DFT results

Calculations on Mg incorporated on the Cu sublattice in Ba₃Cu₂Fe₂O₅Se₂ (space group Fmmm) (sublattice concentration 1/4) with PBEsol (remark: not the ground state; doubtful: it relaxed to a cell whose proportions differ from the given one's by over 8%) yield a substitution energy of -1.44 eV.
With r²SCAN+SOC, we obtain for Zr incorporated on the Y sublattice (3-fold site) in PTeY₂ (space group R3m) (sublattice concentration 1/14) (remark: doubtful: it includes the strain energy of another functional's geometry) a substitution energy of 1.06 eV.
Calculations on Mo incorporated on the vanadium sublattice in Ir₃VY₂ (space group R-3m) (sublattice concentration 1/4) with HSE06 yield a substitution energy of 0.84 eV.
With PBEsol, we obtain for Ni incorporated on the Mg sublattice (11-fold site) in beta′-Mg₉Si₅ (sublattice concentration 1/18) a substitution energy of 0.78 eV.
With MACE-MPA-0+D3(BJ) (machine-learned potential), we obtain for Sb substituting for Te (site 2 of 4) in Cd3STe2 (space group P1) (1 in 8) a substitution energy of 1.30 eV.
With r2SCAN, we obtain for Br substituting for Cl in EuBi2O4Cl (space group P4/mmm) (1 in 4) (remark: doubtful: it includes the strain energy of another functional's geometry) a substitution energy of 0.28 eV.
With HSE06, we obtain for Zn incorporated on the Ga sublattice (site 6 of 6) in AlAs₅Ga₆P₂ (space group Cm) (sublattice concentration 1/12) a substitution energy of 1.16 eV.
Calculations on Ca incorporated on the Sr sublattice in rocksalt strontium oxide (sublattice concentration 1/16) with WC (remark: doubtful: it includes the strain energy of another functional's geometry) yield a substitution energy of -0.19 eV.